DFT results

Compound & Space group & Case & Method & Result \\
\hline
SnSc$_2$MgO$_6$ & R3, #146 & - & r2SCAN & single-crystal elastic constant C33 253.6 GPa; single-crystal elastic constant C44 84.73 GPa; Poisson's ratio (Voigt–Reuss–Hill average) 0.290; polycrystalline longitudinal sound velocity 7.750 km s⁻¹; isotropic aggregate V$_S$ 4.212 km s⁻¹; Debye characteristic temperature from elastic data 619.0 K \\
Hf5Zn2Al & I4/mmm & on the lattice of Ti5Zn2Al & r2SCAN & single-crystal elastic constant C33 262.6 GPa; single-crystal elastic constant C44 131.8 GPa; Poisson's ratio (Voigt–Reuss–Hill average) 0.337; polycrystalline longitudinal sound velocity 4.785 km s⁻¹; isotropic aggregate V$_S$ 2.373 km s⁻¹; Debye characteristic temperature from elastic data 315.4 K \\
Pd$_6$TaMg & P4/mmm, #123 & - & PBEsol & single-crystal elastic constant C33 240.6 GPa; single-crystal elastic constant C44 110.9 GPa; Poisson's ratio (Voigt–Reuss–Hill average) 0.307; polycrystalline longitudinal sound velocity 4.983 km s⁻¹; isotropic aggregate V$_S$ 2.632 km s⁻¹; Debye characteristic temperature from elastic data 355.9 K \\
Al$_5$Ir$_2$Ta & I4/mmm, #139 & - & r2SCAN & single-crystal elastic constant C33 267.2 GPa; single-crystal elastic constant C44 110.6 GPa; Poisson's ratio (Voigt–Reuss–Hill average) 0.239; polycrystalline longitudinal sound velocity 5.734 km s⁻¹; isotropic aggregate V$_S$ 3.359 km s⁻¹; Debye characteristic temperature from elastic data 451.4 K \\
K$_2$CsCl$_3$ & P-3m1, #164 & - & PBEsol & single-crystal elastic constant C33 25.22 GPa; single-crystal elastic constant C44 13.35 GPa; Poisson's ratio (Voigt–Reuss–Hill average) 0.282; polycrystalline longitudinal sound velocity 3.302 km s⁻¹; isotropic aggregate V$_S$ 1.819 km s⁻¹; Debye characteristic temperature from elastic data 187.0 K \\
AlGa$_4$BAs$_6$ & P3m1, #156 & constrained to the Ga$_4$AlBP$_6$ lattice & r2SCAN & single-crystal elastic constant C33 243.9 GPa; single-crystal elastic constant C44 45.56 GPa; Poisson's ratio (Voigt–Reuss–Hill average) 0.317; polycrystalline longitudinal sound velocity 5.989 km s⁻¹; isotropic aggregate V$_S$ 3.100 km s⁻¹; Debye characteristic temperature from elastic data 388.0 K \\
Ga$_2$SSe$_2$ & P-3m1, #164 & - & LDA & single-crystal elastic constant C33 36.73 GPa; single-crystal elastic constant C44 6.90 GPa; Poisson's ratio (Voigt–Reuss–Hill average) 0.332 \\
InAl5As4Bi2 & P3m1 & - & SOGGA & single-crystal elastic constant C33 101.2 GPa; single-crystal elastic constant C44 13.81 GPa; Poisson's ratio (Voigt–Reuss–Hill average) 0.357; polycrystalline longitudinal sound velocity 3.996 km s⁻¹; isotropic aggregate V$_S$ 1.887 km s⁻¹; Debye characteristic temperature from elastic data 212.9 K \\
Mn5Pt & P-62m & - & PBEsol & single-crystal elastic constant C33 589.9 GPa; single-crystal elastic constant C44 161.7 GPa; Poisson's ratio (Voigt–Reuss–Hill average) 0.289; polycrystalline longitudinal sound velocity 6.630 km s⁻¹; isotropic aggregate V$_S$ 3.610 km s⁻¹; Debye characteristic temperature from elastic data 537.7 K \\
La6InSn2 & P-62m & - & PBEsol & single-crystal elastic constant C33 51.25 GPa; single-crystal elastic constant C44 16.12 GPa; Poisson's ratio (Voigt–Reuss–Hill average) 0.365; polycrystalline longitudinal sound velocity 3.118 km s⁻¹; isotropic aggregate V$_S$ 1.435 km s⁻¹; Debye characteristic temperature from elastic data 151.7 K \\
WV$_2$Ge$_2$ & P4/mbm, #127 & - & r2SCAN & single-crystal elastic constant C33 265.9 GPa; single-crystal elastic constant C44 117.3 GPa; Poisson's ratio (Voigt–Reuss–Hill average) 0.302; polycrystalline longitudinal sound velocity 5.695 km s⁻¹; isotropic aggregate V$_S$ 3.033 km s⁻¹; Debye characteristic temperature from elastic data 415.7 K \\
In$_2$MgSiN$_4$ & I-42m, #121 & - & r2SCAN & single-crystal elastic constant C33 200.5 GPa; single-crystal elastic constant C44 117.0 GPa; Poisson's ratio (Voigt–Reuss–Hill average) 0.291; polycrystalline longitudinal sound velocity 6.989 km s⁻¹; isotropic aggregate V$_S$ 3.797 km s⁻¹; Debye characteristic temperature from elastic data 537.1 K \\